First-principles data

Calculations on an O atom (neighbours Zn at 1.90 Å (which has 4 O), Zn at 1.93 Å (4 O), In at 2.08 Å (4 O)) in low-density a-InGaZnO$_{4}$ model with ρ = 4.75 g·cm⁻³ (quenched structure 3, no defects, broadening of 1 eV, energy axis shifted so the ZnO peak matches experiment) with r²SCAN with a full core hole (remark: such values missed their lab check; a learned potential made the glass) yield an onset of the O K-edge absorption (where the cross-section reaches 0.25 Mb) of 531.12 eV, a centroid of the O K-edge absorption (over 528 to 548 eV) of 538.39 eV, a peak energy of the O K-edge absorption (1st of 3 peaks) of 534.3 eV, a peak energy of the O K-edge absorption (2nd of 3 peaks) of 542.5 eV and a peak energy of the O K-edge absorption (3rd of 3 peaks) of 547.2 eV.